Calculated properties

* Ga3Al2P5 in C2, (100) surface, 17.2 Å film: HISS (remark: doubtful: it includes the strain energy of another functional's geometry) γ_surf 1.6 J m⁻²
* Ag1 Ca6 Pd5, film, in (010) orientation,, slab thickness ca. 15 Å, Miller indices {110} in the underlying cubic lattice, Sr substitution at the outermost Ca positions: PBEsol WF 2.4 eV
* Ag1 Ca2 Ga3 Pt4 in P-4m2, no. 115, neutral missing platinum atom (site 3 of 3), vs. pure elements, 40 atoms/cell: PBEsol E_f 1.0 eV
* Ba2 Bi3 O2 Sr4 in I4/mmm, no. 139: PBEsol electronic DOS in a window of about ±0.4 eV centered on the Fermi energy 0.575 states/eV per atom, Hill-averaged shear modulus GH 16.80 GPa, VRH-averaged elastic modulus E 43.74 GPa, c11 55.56 GPa, c12 35.57 GPa, c13 22.88 GPa
* Ga2 N1 V3 in P4₁32, no. 213, phosphorus atom occupying a nitrogen lattice site, on 1 of 4 sublattice sites: r2SCAN unit-cell parameter a 6.668 Å, mean distance between the dopant and its 6 nearest neighbours 2.292 Å, relative change in volume per atom 5.170 %
* ordered PbSnSe₀.₇₅Te₁.₂₅ in Cm, no. 8, neutral selenium antisite on the tellurium site (site 1 of 4), 32-atom simulation cell: HSE06 calculated widest gap in the density of states around EF 0.645 eV, calculated highest occupied to lowest unoccupied eigenvalue gap 0.645 eV
* Ga1 Pt2 Ti1 in Pmmn, no. 59, aluminum atom occupying a gallium lattice site, on 1 of 8 sublattice sites: r²SCAN+D3(BJ)+SOC electronic DOS in a window of about ±0.4 eV centered on the Fermi energy 0.528 states/eV per atom
* Al7 Cu5 Zr1 in C2, no. 5, neutral missing aluminum atom (next to 7 Al, 6 Cu and 1 Zr), vs. pure elements, 26 atoms/cell: PBEsol E_f 1.8 eV